O-covered Ir(111) (0.25 ML, fcc sites, 2×2), surface Ir atom (bonded to H and 9 Ir, and to Si of the adsorbate; 1.1 Å below the adsorbate-free surface's top heavy atom; one of 4 alike) beside reacted Si2H6 (split into HOSi (with O from the slab, on Ir), 4 × H (on Ir) and SiH (on Ir and O)), adsorption density 0.98 nm⁻²
functional: r2SCAN on r2SCAN+rVV10 geometries
remark: other products may be lower
ground-state Bader charge of Ir: -0.41 e
Bader atomic charge q(Ir) in the core-hole final state, hole charge counted: -0.53 e
spread of initial-state Ir 4f7/2 binding-energy shifts over like sites (maximum minus minimum): 0.21 eV